Formula & Symmetry & Functional & ΔE$_{f}$ [eV per atom] & measured \\
\hline
PbAu$_2$Pd$_4$Ho & No. 139 & vdW-DF3-opt2 & -0.51 & - \\
Mg$_{4}$Ni$_{2}$SiO$_{8}$ & I4/mmm, no. 139 & r2SCAN+U & -2.58 & - \\
KNO & Cmce, no. 64 & r2SCANh & -0.79 & - \\
Mn2HF3 & Cc & r2SCAN+U & -2.19 & - \\
GdY2ScO6 & P-1 & PBE & -3.54 & - \\
MoIrBe & Pnma, no. 62 & r²SCAN & -0.35 & - \\
nickeline (NiAs) & P63/mmc & PBE & -0.28 & formation enthalpy = -72 kJ/mol, or -0.373 eV/atom (hexagonal, 298 K) \\
Ba$_{4}$Zr$_{5}$O$_{8}$N$_{4}$ & I4/mmm, no. 139 & r2SCAN+rVV10 & -2.97 & - \\
YB$_{3}$C$_{3}$ & R-3c, no. 167 & r²SCAN & -0.34 & - \\
La$_{3}$Pt$_{2}$Sn$_{3}$ & P-6, no. 174 & r²SCAN & -1.01 & - \\
Mn$_{3}$GaH & P4mm, no. 99 & r²SCAN & -0.17 & - \\
iron monosulfide (FeS) & Pnnm, no. 58 & r²SCAN & -0.51 & FeS (Fe-rich pyrrhotite): formation enthalpy = -23.9 kcal/mol \\
MnUF$_{7}$ & Imma, no. 74 & r2SCAN+U & -3.51 & - \\
V$_{6}$SeS$_{11}$ & Pmn2$_{1}$, no. 31 & r2SCAN+rVV10 & -1.03 & - \\
La2MgIrO6 & P21/c & r²SCAN & -2.77 & - \\
sodium thallide (NaTl) & P6$_{3}$/mmc, no. 194 & r²SCAN & -0.12 & NaTl (B32, Fd-3m): formation enthalpy = -37.6 kJ/mol \\
RbAg$_{3}$O$_{2}$ & I-4m2, no. 119 & r²SCAN & -0.41 & - \\
CsCu$_{3}$Se$_{2}$ & C2/m, no. 12 & r2SCAN+rVV10 & -0.53 & - \\
nickel(II) tellurite (NiTeO$_{3}$) & R-3, no. 148 & r2SCAN+rVV10 & -1.16 & - \\
Li$_{2}$BaO$_{2}$ & P-3m1, no. 164 & r²SCAN & -2.16 & - \\
KSi2O4Cl & C2/m & r2SCAN+rVV10 & -2.80 & - \\
trifluorosilane (SiHF$_{3}$) & R3m, no. 160 & optB86b-vdW & -2.41 & - \\
RhPdCd$_{2}$H & P4/mmm, no. 123 & r²SCAN & -0.22 & - \\
Au$_3$Pd$_4$Ho & No. 47 & vdW-DF3-opt2 & -0.54 & - \\